DFT results

| Formula | Functional | Remark | Surface energy per unit area [J/m²] |
|---|---|---|---|
| double perovskite Ca3WO6(10-2) surface | r2SCAN+rVV10 | perhaps lowered by a distortion | 1.31 |